{"compound": "D019 Ir3W", "method": "DFT (r2SCAN)", "principal component of the electric field gradient at the tungsten site [×10²¹ V/m²]": -6.12, "η of the EFG at W": 0.00}